Computed values

Compound & Space group & Functional & Excess of the least direct gap over the band gap by DD-r2SCANH [eV] \\
\hline
Hg$_{3}$As$_{4}$O$_{12}$ & #162 & DD-r2SCANH with spin-orbit coupling & 0.59 \\
YZnON & #156 & DD-r2SCANH with spin-orbit coupling & 0.00 \\
pyrargyrite (silver thioantimonite) & - & DD-r2SCANH with spin-orbit coupling & 0.54 \\
K2NaGaP2 & Ibam & DD-r2SCANH with spin-orbit coupling & 0.08 \\
KLiI$_{2}$ & #33 & DD-r2SCANH with spin-orbit coupling & 0.00 \\
scheelite-type rubidium perrhenate & - & DD-r2SCANH with spin-orbit coupling & 0.00 \\
barium hydride iodide & #129 & DD-r2SCANH with spin-orbit coupling & 0.00 \\
PbSb2O6-type CaSb2O6 & P-31m & DD-r2SCANH with spin-orbit coupling & 0.31 \\
Ga$_{2}$SiAs$_{2}$ & #44 & DD-r2SCANH with spin-orbit coupling & 0.03 \\
LuYAl2O6 & Pmc21 & DD-r2SCANH with spin-orbit coupling & 0.08 \\
SrLaBr$_{5}$ & #176 & DD-r2SCANH with spin-orbit coupling & 0.00 \\
Ba$_{2}$PbThO$_{6}$ & #148 & DD-r2SCANH with spin-orbit coupling & 0.89 \\